Calculated properties

Mg4Zn3 (No. 139) was studied in r2SCAN meta-GGA, where its nearest-neighbour Zn–Zn distance equals 2.63 Å and its shortest Mg–Zn distance equals 2.83 Å.

Within r2SCAN meta-GGA, Mg2IrPd (No. 225) is found to have a shortest Mg–Ir distance of 2.70 Å and a shortest Mg–Pd distance of 2.70 Å.

LiMnGaF6 (P-31c) was studied in r2SCAN+U, where its shortest Ga–F distance equals 1.89 Å, its shortest Li–F distance equals 1.99 Å and its shortest Mn–F distance equals 2.14 Å.

Cs2UNb3O12 (No. 166) was studied in r2SCAN meta-GGA, where its shortest Nb–O distance equals 1.96 Å, its shortest U–O distance equals 2.06 Å and its shortest Cs–O distance equals 3.28 Å.

Within r2SCAN meta-GGA, Hf2RuRh (No. 51) is found to have a shortest Hf–Ru distance of 2.79 Å and a shortest Hf–Rh distance of 2.81 Å.

Mg4RhIrSi2 (No. 187) was studied in r2SCAN meta-GGA, where its shortest Ir–Si distance equals 2.41 Å, its shortest Rh–Si distance equals 2.41 Å, its shortest Mg–Ir distance equals 2.81 Å and its shortest Mg–Si distance equals 2.81 Å.

Within r2SCAN meta-GGA, ScMgAg2 (No. 225) is found to have a shortest Mg–Ag distance of 2.91 Å and a shortest Sc–Ag distance of 2.91 Å.

Sc5Pd2Bi (No. 140) was studied in r2SCAN meta-GGA, where its shortest Sc–Pd distance equals 2.81 Å and its shortest Sc–Bi distance equals 3.10 Å.

Within r2SCAN meta-GGA, Ta3Nb4Mo2 (C2/m) is found to have a shortest Ta–Mo distance of 2.76 Å, a shortest Nb–Mo distance of 2.77 Å, a nearest-neighbour Nb–Nb distance of 2.80 Å and a shortest Ta–Nb distance of 2.83 Å.

Bi2MgHfO6 (R3) was studied in r2SCAN meta-GGA, where its shortest Hf–O distance equals 2.02 Å, its shortest Mg–O distance equals 2.06 Å and its shortest Bi–O distance equals 2.25 Å.

Within r2SCAN+rVV10, Tl2NpO2Cl4 (C2/m) is found to have a shortest Np–O distance of 1.76 Å, a shortest Np–Cl distance of 2.65 Å and a shortest Tl–O distance of 3.11 Å.

Within r2SCAN meta-GGA, Y2Fe5B4 (No. 69) is found to have a shortest Fe–B distance of 1.98 Å and a shortest Y–B distance of 2.77 Å.

CaFe4Sb12 (No. 204) was studied in r2SCAN meta-GGA, where its shortest Fe–Sb distance equals 2.57 Å and its shortest Ca–Sb distance equals 3.43 Å.

Sr2Ag6GaAl (No. 12) was studied in r2SCAN meta-GGA, where its shortest Ag–Al distance equals 2.59 Å, its shortest Ag–Ga distance equals 2.60 Å and its shortest Sr–Ag distance equals 3.31 Å.

Sc2W3O12 (P2/c) was studied in r2SCAN meta-GGA, where its shortest W–O distance equals 1.76 Å and its shortest Sc–O distance equals 2.05 Å.

V2NiAu (No. 123) was studied in r2SCAN meta-GGA, where its shortest Ni–Au distance equals 2.61 Å and its nearest-neighbour V–V distance equals 2.61 Å.